PET-OMAD-S (machine-learned potential) gives cubic BaMoO3 (uniaxial strain ε = -2% along [111]) a lowest optical phonon frequency at Γ (imaginary shown as negative) of 132.9 1/cm.
r2SCAN+D3(BJ)-ATM gives Cd3Mg3S2Se4 (space group P3m1) a lowest optical phonon frequency at Γ (imaginary shown as negative) of 24.13 1/cm, a one-third of the trace of the high-frequency dielectric tensor of 4.960 and a mean long-wavelength refractive index of 2.227.
rVV10 predicts that SbS2 (space group C2/m) (-0.5% (001) biaxial strain) has a lowest optical phonon frequency at Γ (imaginary shown as negative) of 42.19 1/cm.
DFT-PBEsol gives ScBi2SbS6 (space group P1) (+2.4% uniaxial strain along [001], other dimensions held) a lowest optical phonon frequency at Γ (imaginary shown as negative) of 38.09 1/cm, a one-third of the trace of the high-frequency dielectric tensor of 10.96 and a mean long-wavelength refractive index of 3.310.